Calculations on the etch step (*O)3Si(CH3) + HCl(g) → (*O)2SiCl(CH3) + *OH (HCl breaking the Si-O back bond) on α-cristobalite SiO₂(101) with a surface Si-CH₃ density of 4.9 nm⁻² (1.63 nm² cell) with r2SCAN+rVV10 yield a Si-Cl distance at the transition state (a bond that the reaction forms) of 2.25 Å, a O-H distance at the transition state (a bond that the reaction forms) of 0.97 Å, a Cl-H distance at the transition state (a bond that the reaction breaks) of 2.33 Å and a Si-O distance at the transition state (a bond that the reaction breaks) of 2.07 Å.